{"formula": "PdAu2Ga3 intermetallic", "sg": "No. 26", "xc": "r²SCAN", "avg. Bader charge (Pd) [e]": -0.57, "avg. Bader charge (Au) [e]": -0.60, "avg. Bader charge (Ga) [e]": 0.59}
{"formula": "cerium plutonium chloride (CePuCl6)", "sg": "No. 174", "xc": "r²SCAN+U", "avg. Bader charge (Ce) [e]": 2.12, "avg. Bader charge (Pu) [e]": 2.10, "avg. Bader charge (Cl) [e]": -0.70}
{"formula": "CrAsS", "sg": "Pca21", "xc": "r²SCAN", "avg. Bader charge (Cr) [e]": 1.19, "avg. Bader charge (As) [e]": -0.31, "avg. Bader charge (S) [e]": -0.88}
{"formula": "yttrium platinum borocarbide (YPt2B2C)", "sg": "No. 139", "xc": "r²SCAN", "avg. Bader charge (Y) [e]": 1.93, "avg. Bader charge (Pt) [e]": -0.67, "avg. Bader charge (B) [e]": 0.99, "avg. Bader charge (C) [e]": -2.58}
{"formula": "cerium iridium silicide (CeIr2Si2)", "sg": "No. 139", "xc": "r²SCAN", "avg. Bader charge (Ce) [e]": 1.58, "avg. Bader charge (Ir) [e]": -1.48, "avg. Bader charge (Si) [e]": 0.68}
{"formula": "Sc6SiS4", "sg": "No. 63", "xc": "r²SCAN", "avg. Bader charge (Sc) [e]": 1.48, "avg. Bader charge (Si) [e]": -2.27, "avg. Bader charge (S) [e]": -1.65}
{"formula": "Sr2AuGa4Al3 intermetallic", "sg": "No. 115", "xc": "r²SCAN", "avg. Bader charge (Sr) [e]": 1.36, "avg. Bader charge (Au) [e]": -1.13, "avg. Bader charge (Ga) [e]": -1.09, "avg. Bader charge (Al) [e]": 0.93}
{"formula": "Y3In4 intermetallic", "sg": "No. 148", "xc": "r²SCAN", "avg. Bader charge (Y) [e]": 1.46, "avg. Bader charge (In) [e]": -1.09}
{"formula": "lanthanum europium palladium silicide (LaEuPd4Si4)", "sg": "No. 123", "xc": "r²SCAN", "avg. Bader charge (La) [e]": 1.59, "avg. Bader charge (Eu) [e]": 1.43, "avg. Bader charge (Pd) [e]": -0.75, "avg. Bader charge (Si) [e]": 0.00}
{"formula": "LaY2Mg intermetallic", "sg": "No. 71", "xc": "r²SCAN", "avg. Bader charge (La) [e]": 0.42, "avg. Bader charge (Y) [e]": 0.28, "avg. Bader charge (Mg) [e]": -0.90}
{"formula": "palladium chromium telluride (PdCrTe6)", "sg": "No. 2", "xc": "r²SCAN+rVV10", "avg. Bader charge (Pd) [e]": -0.12, "avg. Bader charge (Cr) [e]": 0.89, "avg. Bader charge (Te) [e]": -0.13}
{"formula": "strontium copper selenide (SrCu2Se2)", "sg": "No. 164", "xc": "r²SCAN", "avg. Bader charge (Sr) [e]": 1.45, "avg. Bader charge (Cu) [e]": 0.37, "avg. Bader charge (Se) [e]": -1.10}
{"formula": "strontium copper silver germanide (SrCuAgGe2)", "sg": "No. 119", "xc": "r²SCAN", "avg. Bader charge (Sr) [e]": 1.39, "avg. Bader charge (Cu) [e]": -0.09, "avg. Bader charge (Ag) [e]": -0.32, "avg. Bader charge (Ge) [e]": -0.49}
{"formula": "PrZnSn intermetallic", "sg": "No. 194", "xc": "r²SCAN", "avg. Bader charge (Pr) [e]": 1.45, "avg. Bader charge (Zn) [e]": -0.38, "avg. Bader charge (Sn) [e]": -1.07}
{"formula": "Ti6ZnC4", "sg": "Cmcm", "xc": "r²SCAN", "avg. Bader charge (Ti) [e]": 1.55, "avg. Bader charge (Zn) [e]": -1.48, "avg. Bader charge (C) [e]": -1.95}
{"formula": "strontium platinum germanide (SrPt3Ge)", "sg": "No. 107", "xc": "r²SCAN", "avg. Bader charge (Sr) [e]": 1.44, "avg. Bader charge (Pt) [e]": -0.67, "avg. Bader charge (Ge) [e]": 0.57}
{"formula": "rubidium nickel oxide (Rb5Ni2O4)", "sg": "No. 2", "xc": "r²SCAN", "avg. Bader charge (Rb) [e]": 0.79, "avg. Bader charge (Ni) [e]": 0.59, "avg. Bader charge (O) [e]": -1.29}
{"formula": "Zn5In", "sg": "C2/m", "xc": "r²SCAN", "avg. Bader charge (Zn) [e]": -0.01, "avg. Bader charge (In) [e]": 0.07}
{"formula": "Zr8Pd3Ag intermetallic", "sg": "No. 123", "xc": "r²SCAN", "avg. Bader charge (Pd) [e]": -1.54, "avg. Bader charge (Ag) [e]": -1.18}
{"formula": "sodium protactinium hafnium selenide (Na2Pa2HfSe6)", "sg": "No. 12", "xc": "r²SCAN+rVV10", "avg. Bader charge (Na) [e]": 0.86, "avg. Bader charge (Pa) [e]": 1.91, "avg. Bader charge (Hf) [e]": 1.89, "avg. Bader charge (Se) [e]": -1.24}
{"formula": "BaMnSn2F8", "sg": "P-1", "xc": "r²SCAN+U+rVV10", "avg. Bader charge (Ba) [e]": 1.74, "avg. Bader charge (Mn) [e]": 1.64, "avg. Bader charge (Sn) [e]": 1.60, "avg. Bader charge (F) [e]": -0.82}
{"formula": "AlCs2BS4", "sg": "No. 70", "xc": "r²SCAN+rVV10", "avg. Bader charge (Cs) [e]": 0.83, "avg. Bader charge (Al) [e]": 2.34, "avg. Bader charge (B) [e]": 1.53, "avg. Bader charge (S) [e]": -1.39}
{"formula": "MnAu4Ga intermetallic", "sg": "No. 2", "xc": "r²SCAN", "avg. Bader charge (Mn) [e]": 1.05, "avg. Bader charge (Au) [e]": -0.44, "avg. Bader charge (Ga) [e]": 0.71}
{"formula": "HfGeS", "sg": "No. 139", "xc": "r²SCAN", "avg. Bader charge (Hf) [e]": 1.91, "avg. Bader charge (Ge) [e]": -0.65, "avg. Bader charge (S) [e]": -1.25}